Calculated properties

crystal & space group & system & functional & calculated smallest direct gap [eV] \\
\hline
AlInPSb & No. 25 & -1% (001) biaxial strain & RPBE & 0.232 \\
zinc-blende MnN & F-43m & +2% biaxial strain in the (110) plane, other dimensions held & r²SCAN & 0.460 \\